DFT results

| Compound | Case | Functional | Remark | Change in ionisation energy from the bare film (from the bulk band edge, mean of both faces) [eV] |
|---|---|---|---|---|
| unsupported (100) nanosheet comprising 6 cationic layers of orthorhombic Pca21-HfO₂ | bulk P along [001], NH₃ surface density of 2 per 25 Å² on each of the two faces | HSE06 on r2SCAN+rVV10 geometries | not checked against measurements; the bare film is only metastable; it may have no barrier to the lower form; sensitive to the arrangement of H; only metastable | -3.84 |
| a free-standing (001) film of 4 cation layers cut from tetragonal (P42/nmc) Hf0.5Zr0.5O2 | indexed on a 3.6 × 3.6 × 5.2 Å cell, Hf and Zr in alternate planes, with 2 H2O taken up on each face per 26 Å² cell | HSE06 on r2SCAN+rVV10 geometries | not checked against measurements; the bare film is only metastable; it may have no barrier to the lower form; sensitive to the arrangement of H; only metastable | -2.38 |
| a free-standing (110) film of 6 cation layers cut from tetragonal (P42/nmc) ZrO2 | indexed on a 3.6 × 3.6 × 5.2 Å cell, with 1 H2O taken up on each face per 26 Å² cell | HSE06 on r2SCAN+rVV10 geometries | not checked against measurements; the bare film is only metastable; it may have no barrier to the lower form; sensitive to the arrangement of H; only metastable | -0.96 |